DFT results

1. single-silanol-terminated (101) surface of α-cristobalite SiO<sub>2</sub> with a hydroxyl density of 4.9 nm⁻², etch step (*O)SnF3 + HCl(g) → *OH + SnClF3(g) (HCl breaking the last Sn-O back bond; once the site has reacted with 2 HF; Sn in place of the reacting Si atom; the site also has a dative bond to *OH), A<sub>cell</sub> = 1.63 nm²: HSE06-D3(BJ)//r²SCAN+rVV10 (remark: the saddle covers only part of the step) computed electronic gap of the thin slab model at the TS geometry, counting surface states 5.72 eV